Simulation summary

## extra Ga atom in porous organosilicate glass (SiCOH) with two methyl groups to three Si, +1 charge state, Fermi level at the middle of the gap, averaged over supercells using the most stable site in each
r2SCAN results
remark: not checked against measurements; the glass is a bond-switching model
E_sol (ref. bulk Ga): 1.50 eV
solution energy relative to a free gallium atom: -1.34 eV

## amorphous In-Ga-Zn oxide (In:Ga:Zn = 1:2:1), O atom (bonded to 3 Ga at 1.86 to 2.03 Å), defect-free, quenched sample 3
r2SCAN with semicore states results
remark: such values missed their lab check; a learned potential made the glass
nuclear quadrupole coupling constant C_Q of ¹⁷O: 5.74 MHz